We ran r2SCAN+rVV10 on trigonal MnGe3Te4 in P3m1 and found that its calculated density is 6.30 g/cm^3, its formation energy with respect to competing phases is 49 meV per atom and its cohesive energy per atom is 3.35 eV/atom.
When monoclinic BiHg2BeF7 in Cc is calculated with r2SCAN, on the structure from HSE06, of the electrons alone, at long wavelengths, the n (r²SCAN) is 1.726 and the optical birefringence from the r2SCAN functional is 0.267.